First-principles data

formula  space group  method  incompressibility [GPa]
AuSn3Se2 (gold tin selenide)  I4/mmm  r2SCAN+rVV10  64
ScMnCoB2 (scandium manganese cobalt boride)  I-4m2  DFT (r2SCAN)  183